* Mg3SnS4 (P4/mmm): PET-OMat-S (machine-learned potential) frequency of the lowest Γ-point optical mode (negative values denote imaginary frequencies) 64.23 cm-1
* fluorite-type PtIn2, ε_biax = -2.4% in the (111) plane: DFT-HSE06 frequency of the lowest Γ-point optical mode (negative values denote imaginary frequencies) 133.7 cm-1
* ScGaCO (R-3m), on the lattice of ScAlCO: DFT-PBEsol frequency of the lowest Γ-point optical mode (negative values denote imaginary frequencies) 100.2 cm-1
* RbH (R3m), lattice fixed to that of CsH: DFT-r2SCAN frequency of the lowest Γ-point optical mode (negative values denote imaginary frequencies) 31.94 cm-1, average electronic part of the relative permittivity 2.525, mean long-wavelength refractive index 1.589, birefringence Δn (ne − no) 0.013
* MgSeF (C2/m): vdW-DF-cx frequency of the lowest Γ-point optical mode (negative values denote imaginary frequencies) 90.41 cm-1
* BaIn2 (Imma): DFT-r2SCAN frequency of the lowest Γ-point optical mode (negative values denote imaginary frequencies) 61.52 cm-1
* Zn2Cd3SSe4 (Imm2), ε_biax = +0.75% in the (001) plane: PET-OMAD-S+D3(BJ) (machine-learned potential) frequency of the lowest Γ-point optical mode (negative values denote imaginary frequencies) 34.95 cm-1
* KNaTiF6 (P312), ε_biax = +2% in the (10-10) plane: DFT-PBEsol frequency of the lowest Γ-point optical mode (negative values denote imaginary frequencies) 64.38 cm-1, average electronic part of the relative permittivity 2.003, mean long-wavelength refractive index 1.415
* CaTiB4 (P6/mmm): DFT-PBEsol frequency of the lowest Γ-point optical mode (negative values denote imaginary frequencies) 216.7 cm-1, phonon contribution to the basal-plane electrical resistivity at 300 K 11.25 micro-ohm cm, phonon resistivity ρph parallel to c at T = 300 K 19.71 micro-ohm cm, electron-phonon coupling constant λ 0.320, electron mean free path at 300 K 11.40 nm
* Al2NP (P3m1), -0.8% biaxial strain in the (11-20) plane: DFT-PBEsol frequency of the lowest Γ-point optical mode (negative values denote imaginary frequencies) 143.7 cm-1
* MgAgAs (P4/nmm), on the lattice of MgAgSb: PET-MAD-S 1.6 (machine-learned potential) frequency of the lowest Γ-point optical mode (negative values denote imaginary frequencies) -61.61 cm-1
* Au2Pd2SnSb (I4mm): DFT-PBEsol frequency of the lowest Γ-point optical mode (negative values denote imaginary frequencies) 53.31 cm-1
* 2H-Ge: GFN1-xTB (tight binding) frequency of the lowest Γ-point optical mode (negative values denote imaginary frequencies) 48.97 cm-1
* Al4SeS3 (Cm): HSE06+D3(BJ) frequency of the lowest Γ-point optical mode (negative values denote imaginary frequencies) 72.10 cm-1
* cubic BaSi2, ε_biax = +2% in the (111) plane: DFT-r2SCAN frequency of the lowest Γ-point optical mode (negative values denote imaginary frequencies) 53.94 cm-1
* Pd2Cd3 (P-3m1): DFT-HSE06 frequency of the lowest Γ-point optical mode (negative values denote imaginary frequencies) 80.89 cm-1
* FeCo4Ge3 (P4/mmm): DFT-r2SCAN frequency of the lowest Γ-point optical mode (negative values denote imaginary frequencies) 60.51 cm-1
* Ti3NiPd2Ge3 (Amm2), +4.5% uniaxial strain along [100]: DFT-PBEsol frequency of the lowest Γ-point optical mode (negative values denote imaginary frequencies) 84.06 cm-1
* In3GaSb4 (Pmm2): PET-MAD-S 1.6 (machine-learned potential) frequency of the lowest Γ-point optical mode (negative values denote imaginary frequencies) 44.18 cm-1, average κL at 300 K 11.01 W m-1 K-1, average lattice thermal conductivity of the isotopically pure crystal at 300 K 11.07 W m-1 K-1
* In3GaP3Sb (R3m), uniaxial strain ε = -3% along [1-100]: DFT-PBEsol frequency of the lowest Γ-point optical mode (negative values denote imaginary frequencies) 36.16 cm-1
* Fr2K2OCl2 (I4/mmm): PET-MAD-S 1.6 (machine-learned potential) frequency of the lowest Γ-point optical mode (negative values denote imaginary frequencies) 40.63 cm-1
* In4AlGaN6 (Pm): GFN1-xTB (tight binding) frequency of the lowest Γ-point optical mode (negative values denote imaginary frequencies) 61.74 cm-1
* Ga5P4Sb (Imm2), ε_biax = +1% in the (100) plane, all other strains zero: GFN1-xTB (tight binding) frequency of the lowest Γ-point optical mode (negative values denote imaginary frequencies) 43.18 cm-1
* CdZnSe2 (P-4m2), ε_biax = +2% in the (001) plane: DFT-PBEsol frequency of the lowest Γ-point optical mode (negative values denote imaginary frequencies) 52.66 cm-1